crystal; symmetry; case; functional; remark; computed band gap Eg [eV]; measured
tetragonal Mg2GeO4 (magnesium orthogermanate); I-42d, tetragonal; (001) plane strained biaxially by +3%, remaining dimensions unchanged; HSE06; -; 4.8; Mg2GeO4 (spinel, Fd-3m): optical gap 5.1 eV (film, spectroscopic ellipsometry)
cubic SiN2; Pa-3, cubic; +1.2% [001] uniaxial strain; HSE06; -; 6.8; -
orthorhombic AuPd3; Cmmm, orthorhombic; under 6 GPa pressure; HSE06; doubtful: it relaxed to a cell whose proportions differ from the given one's by over 8%; 0.0; -
trigonal Sn4Ge2S3Te3; P3m1, trigonal; -; LDA; doubtful: the gap is so narrow that the bands may be crossed or inverted; 0.0; -
monoclinic aluminium niobate; C2/m, monoclinic; +1.5% [010] uniaxial strain; GW (G0W0 from HSE06); -; 6.1; -
orthorhombic BaCu2SiSe4; I222, orthorhombic; -0.8% [100] uniaxial strain; r²SCAN-L; -; 1.0; unstrained BaCu2SiSe4 (trigonal): band gap 2.62 eV (single crystal)
2H-silver aluminum oxide; -; -; HSE06; -; 2.9; AgAlO2 (orthorhombic β, Pna21): band gap 2.95 eV
Zn2SnPbAs2Sb2; Ama2; -; HSE06; -; 0.0; -
alpha-tetrafluoromethane; C2/c, monoclinic; under 8 GPa pressure; CAM-B3LYP; -; 16.3; -
monoclinic ZnTa2O6 (zinc tantalate); C2, monoclinic; (001) plane strained biaxially by +2.4%, remaining dimensions unchanged; HSE06; -; 5.3; unstrained ZnTa2O6 (Pbcn): band gap 4.36 eV
Au2InSn4; R-3m; -; WC; -; 0.0; -
rhombohedral W7O6F30; R-3, rhombohedral; same cell size and shape as Te7O6F30; rVV10; -; 3.1; -
cubic Fe12Mn3Ni; Pm-3m, cubic; -; PBEsol+DMFT; -; 0.0; -
trigonal Ca2Ni3CuGaSi; P3m1, trigonal; -; r2SCAN; -; 0.0; -
tetragonal SmS2 (samarium disulfide); P4/nmm, tetragonal; -; HSE06+D3(BJ); -; 0.0; -
Mn3AuN; P-4m2; +1.5% biaxial strain in the (110) plane; PBEsol+DMFT; -; 0.0; -